First-principles data

Tb (10-10) (P6<sub>3</sub>/mmc) deposited on InGaP<sub>2</sub> (001) (P-4m2) [zincblende (100)] was studied in r²SCAN+rVV10 (remark: this method failed a lab check: work of separation), where its work of separation equals 2.66 J/m².
NbSb<sub>2</sub> (10-1) (C2/m) deposited on ScPt<sub>3</sub> (111) (Pm-3m) was studied in r²SCAN+rVV10, where its work of separation equals 2.28 J/m², its shortest distance across the interface equals 2.56 Å and its work function of the film minus that of the substrate equals -0.10 eV.